| crystal | case | functional | remark | result |
|---|---|---|---|---|
| bare Pt(111) | reaction MoO2Cl2 → MoO2Cl* + Cl* at a full inhibitor layer of (dimethylamino)trimethylsilane (bound by SiMe3(NMe2) → SiC5H14N* + ½ H2; 1.8 per nm²), less one molecule per cell,, 1.67 nm² cell | r²SCAN+rVV10 | an unconfirmed saddle | interatomic distance between the reacting molybdenum and chlorine atoms at the transition state 3.44 Å; interatomic distance between the reacting molybdenum and platinum atoms at the transition state 2.51 Å; interatomic distance between the reacting chlorine and platinum atoms at the transition state 2.31 Å |
| clean W(110) surface | reaction MoO2Cl2 → MoO2Cl* + Cl* at a full inhibitor layer of butanal (bound by butanal → C4H7O* + ½ H2; 4.0 per nm²), less one molecule per cell,, 1.48 nm² of surface per supercell | r²SCAN+rVV10 | an unconfirmed saddle | interatomic distance between the reacting molybdenum and chlorine atoms at the transition state 2.74 Å; interatomic distance between the reacting molybdenum and tungsten atoms at the transition state 2.52 Å; interatomic distance between the reacting chlorine and tungsten atoms at the transition state 2.60 Å |
| bare C54-TiSi2(001) | reaction MoCl5 → MoCl4* + Cl* at a full inhibitor layer of acetic acid (bound by AcOH → C2H3O2* + H*; 3.2 per nm²), 1.57 nm² cell | r²SCAN+rVV10 | an unconfirmed saddle; the slab has a lower form | interatomic distance between the reacting molybdenum and chlorine atoms at the transition state 2.96 Å; interatomic distance between the reacting molybdenum and silicon atoms at the transition state 2.85 Å; interatomic distance between the reacting chlorine and titanium atoms at the transition state 2.57 Å |
| clean Ru(0001) surface | reaction MoCl5 → MoCl4* + Cl* at a full inhibitor layer of 3-hexyne (bound by hexyne → C6H9* + ½ H2; 3.2 per nm²), less one molecule per cell,, 1.57 nm² of surface per supercell | r²SCAN+rVV10 | an unconfirmed saddle | interatomic distance between the reacting molybdenum and chlorine atoms at the transition state 3.27 Å; interatomic distance between the reacting chlorine and ruthenium atoms at the transition state 2.36 Å |